Simulation summary

LAK on r2SCAN geometries predicts that an O atom (bonded to 1 In, 2 Ga and 1 Zn; 3.13 Å from the defect) at an O vacancy (charge 0; the missing O was bonded to 1 In, 1 Ga and 2 Zn; nearest metals Zn at 2.1 Å, Ga at 2.2 Å, In at 2.3 Å, Zn at 2.4 Å and Zn at 3.0 Å) in amorphous InGaZnO4 of low density (4.75 g/cm³) (remark: such values missed their lab check; a learned potential made the glass) has a C_Q (e²qQ/h) of ¹⁷O of -3.18 MHz.